compound & space group & system & method & volume per atom [Å^3/atom] \\
\hline
Al3Ga5Te3Se5 & P3m1, no. 156 & 0.5 GPa & rev-vdW-DF2 & 26.7 \\
OsCsBr6 & R-3m, no. 166 & 1 GPa & r²SCAN & 34.7 \\
VHf2Te6 & C2/m, no. 12 & - & optB88-vdW & 30.6 \\
Kr & Im-3m & at 3 GPa & rVV10 & 33.4 \\